Simulation summary

A 2D slab of ordered Cd0.5Hg0.5Te [P21/c, No. 14] (1 layer) was studied in r2SCAN+D3(BJ), where its ionization energy equals 5.64 eV.
Within HSE12s, a (001)-oriented surface of Na2TiO3 [C2/c, No. 15] (7.5 Å film) is found to have an ionization energy of 6.26 eV.
Within rVV10, a sheet of HfPt3Se8 [C2/m] (1 layer) is found to have an ionization energy of 5.45 eV.
Within AM05, a (010)-oriented surface of Tl3SeF [P21/m, No. 11] (8.5 Å film) is found to have an ionization energy of 4.15 eV.